Calculated properties

La$_{3}$TiO$_{4}$Cl$_{5}$ (space group Pnma) by r2SCAN → 5d-projected electron count per La site in the occupied bands 1.1, occupied La 5d band center relative to the valence band maximum -2.30 eV, 4f-projected electron count per La site in the occupied bands 0.2, occupied La 4f band center relative to the valence band maximum -1.45 eV, 3d-projected electron count per Ti site in the occupied bands 2.0, occupied Ti 3d band center relative to the valence band maximum -2.60 eV
Hf$_{2}$Fe$_{5}$GeB$_{2}$ (space group P4/mbm) by r2SCAN → 5d-projected electron count per Hf site in the occupied bands 3.1, mean energy of the filled hafnium 5d states measured from the Fermi level -2.78 eV, 3d-projected electron count per Fe site in the occupied bands 6.9, mean energy of the filled iron 3d states measured from the Fermi level -2.11 eV, 4s-projected electron count per Ge site in the occupied bands 1.4, mean energy of the filled germanium 4s states measured from the Fermi level -9.57 eV
CaEu$_{2}$ReO$_{6}$ (space group P2$_{1}$/c) by r2SCAN → 2p-projected electron count per O site in the occupied bands 4.9, mean energy of the filled oxygen 2p states measured from the Fermi level -4.55 eV
BiFeO$_{4}$ (space group I4$_{1}$md) by r2SCAN+U → 6s-projected electron count per Bi site in the occupied bands 1.0, occupied Bi 6s band center relative to the valence band maximum -9.19 eV, 6p-projected electron count per Bi site in the occupied bands 1.1, occupied Bi 6p band center relative to the valence band maximum -4.36 eV, 3d-projected electron count per Fe site in the occupied bands 5.6, occupied Fe 3d band center relative to the valence band maximum -5.61 eV
Nb$_{5}$Ga$_{2}$As (space group I4/mcm) by r2SCAN → 4s-projected electron count per As site in the occupied bands 1.4, mean energy of the filled arsenic 4s states measured from the Fermi level -12.32 eV, 4p-projected electron count per As site in the occupied bands 3.5, mean energy of the filled arsenic 4p states measured from the Fermi level -4.58 eV
C$_{3}$H$_{9}$N$_{3}$O$_{3}$ (space group P-1) by r2SCAN+rVV10 → 2p-projected electron count per N site in the occupied bands 3.3, occupied N 2p band center relative to the valence band maximum -5.73 eV
RbNbO$_{3}$ (space group P4mm) by r2SCAN → 4p-projected electron count per Rb site in the occupied bands 5.9, occupied Rb 4p band center relative to the valence band maximum -9.41 eV, 4d-projected electron count per Nb site in the occupied bands 2.6, occupied Nb 4d band center relative to the valence band maximum -4.03 eV, 2p-projected electron count per O site in the occupied bands 4.9, occupied O 2p band center relative to the valence band maximum -2.75 eV
C$_{7}$H$_{11}$Cl$_{3}$O (space group P-1) by r2SCAN+rVV10 → 2p-projected electron count per C site in the occupied bands 2.8, occupied C 2p band center relative to the valence band maximum -4.72 eV, 1s-projected electron count per H site in the occupied bands 0.7, occupied H 1s band center relative to the valence band maximum -4.76 eV, 2p-projected electron count per O site in the occupied bands 4.6, occupied O 2p band center relative to the valence band maximum -3.25 eV